Simulation summary

trigonal In8P3As2Sb3 [P3m1, No. 156]
functional: PET-MAD-S 1.6 (machine-learned potential)
elastic stiffness coefficient c44: 20.68 GPa
ν (Hill average): 0.301
H_V (empirical estimate): 3.697 GPa
aggregate compressional wave velocity V_P: 4.010 km/s
transverse sound velocity v_t of the polycrystalline aggregate: 2.141 km/s
Debye characteristic temperature from elastic data: 230.0 K

tetragonal Ti3Pt3Ge2Si [I-4m2, No. 119]
functional: DFT-PBE
reciprocal of the direction-averaged inverse hole effective mass: 0.682 m_0

delafossite AgTaN2, +2% biaxial strain in the (0001) plane
functional: mBJ
reciprocal of the direction-averaged inverse hole effective mass: 0.454 m_0

tetragonal LuAlO3 [I4/mcm, No. 140]
functional: DFT-PBE
computed E_g^dir: 4.050 eV